First-principles data

r2SCAN+rVV10 gives a neutral Ni-site vacancy (site 3 of 5) in IrNi5 (Amm2) (36-atom supercell, Ni-rich conditions) an E_f of 1.42 eV. WC predicts that the (001) surface of ScPd4Au5 (P-1) (12.1 Å film) has an E_vac − EF of 5.00 eV. HISS gives the (11-20) face of CsNaPH (P3m1) (5.1-Å-thick slab) (remark: doubtful: it includes the strain energy of another functional's geometry) an E_surf of 0.27 J/m². MACE-MPA-0 (machine-learned potential) predicts that the (010) face of Sc5GaN6 (C2/m) (14.1-Å-thick slab) has an E_surf of 2.42 J/m². HISS gives the (001) face of Y2Pt2In3 (C2/m) (6.8-Å-thick slab) (remark: doubtful: it includes the strain energy of another functional's geometry) an E_surf of 1.16 J/m². DFT (r2SCAN) predicts that a Se atom occupying a Sc lattice site in thortveitite-type scandium pyrosilicate (substitution level 1/8) has a total magnetization of the cell of 0.999 μ_B and a maximum local spin moment of 0.508 μ_B. DFT (r2SCAN) predicts that a neutral Ge vacancy (next to 2 Ni and 7 Pt) in Pt5NiGe3 (Cm) (27-atom cell) has a density of states within about 0.4 eV of the Fermi energy of 0.507 states/eV per atom. DFT (r2SCAN) gives a neutral H-site vacancy in Rb2ZnAsH (P21/m) (supercell of 30 atoms) an average displacement of first-nearest-neighbor atoms away from the defect site of -0.003 Å and a max. displacement of host atoms of 0.053 Å. r2SCAN+D3(BJ)-ATM predicts that InGaAl3N5 (Imm2) has a computed largest gap near EF of 2.478 eV and a computed energy of the lowest unoccupied state relative to the highest occupied state of 2.478 eV. hybrid DFT (HSE06) gives a neutral Ti-on-Nb antisite in Y2TiNbSi2 (P-4m2) (24-atom cell, from the pure elements) (remark: doubtful: it includes the strain energy of another functional's geometry) an E_f of -0.18 eV. DFT (r2SCAN) predicts that Ga6As5Sb (Cm) (remark: doubtful) has a CBM effective mass of 0.17 m₀. DFT-PBEsol predicts that the (100) face of Pt2Ni5 (C2/m) (4.0-Å-thick slab) has a net spin moment of 0.72 Bohr magnetons per atom. r2SCAN+D3(BJ) gives the (001) surface of HgS (P42/mnm) (12.5 Å film) a CBM depth below vacuum of 5.11 eV. B1WC predicts that Mg2GaPN4 (Pmn21) has a computed largest gap near EF of 3.933 eV and a computed energy of the lowest unoccupied state relative to the highest occupied state of 3.933 eV. hybrid DFT (HSE06) gives the (100) face of ZrNi2Si2 (I4/mmm) (5.6-Å-thick slab) a density of states within about 0.2 eV of the Fermi energy of 0.512 states/eV per atom. DFT (r2SCAN) gives a neutral Hf-site vacancy (14-fold site) in Hf2Pd2Cu2InGa (P-4m2) (supercell of 32 atoms) an average displacement of first-nearest-neighbor atoms away from the defect site of -0.279 Å and a max. displacement of host atoms of 1.136 Å. DFT (r2SCAN) predicts that a Mn atom occupying a Ta lattice site in C15 TaCr2 (substitution level 1/8) has a density of states within about 0.4 eV of the Fermi energy of 0.781 states/eV per atom, a spin polarization near EF of 6.98 %, a total magnetization of the cell of 4.613 μ_B and a maximum local spin moment of 3.682 μ_B. DFT-PBEsol predicts that the (10-10) face of LaPdAg2In4 (R-3m) (4.0-Å-thick slab) has an E_vac − EF of 3.95 eV. SCAN+rVV10 predicts that Sn substituting for Sb (next to 1 Al and 3 In) in InAlPSb (P3m1) (1 in 18) (remark: doubtful: it includes the strain energy of another functional's geometry) has an energy of substitution of 0.28 eV. DFT (LDA) predicts that a neutral Mo vacancy in WMoO4 (P-6m2) (under +2% of biaxial strain in the (0001) plane, 24-atom cell, from the pure elements) (remark: doubtful: it includes the strain energy of another functional's geometry) has an E_f of 6.38 eV. DFT (r2SCAN) gives HfZrTa2W4C8 (P-1) a mass density of 13.66 g/cm³, a mean NN distance of 2.178 Å, a lattice constant a of 5.439 Å, a cell parameter along the b axis of 6.288 Å, a lattice parameter c of 6.339 Å and an average distance between Hf and its 6 nearest neighbours of 2.267 Å. MACE-MPA-0 (machine-learned potential) predicts that a Ru atom occupying a Si lattice site in nickel disilicide (NiSi2) (Fm-3m) (substitution level 1/16) has an energy of substitution of 0.18 eV. PET-OMat-S (machine-learned potential) predicts that BaCa5As6 (Amm2) has a transverse wave speed cT in a polycrystalline solid of 2.342 km/s and a Debye temperature ΘD from the average sound velocity of 254.1 K. hybrid DFT (HSE06) predicts that the (11-20) face of Mo3MnAl2C2 (P3m1) (4.4-Å-thick slab) has a computed band-gap energy of 0.00 eV.